compound; space group; theory; equilibrium volume V_0 from ML force field relaxation only (no DFT relaxation) [Å^3/atom]; MLIP formation energy (MLIP-relaxed structure, no DFT relaxation) [eV/atom]; ΔE_MLIP vs. competing phases (MLIP-relaxed, not DFT-relaxed) [meV/atom]
monoclinic NaMgMoN3; #9; a learned potential, on a structure that the potential relaxed and DFT didn't; 14.16; -0.549; 114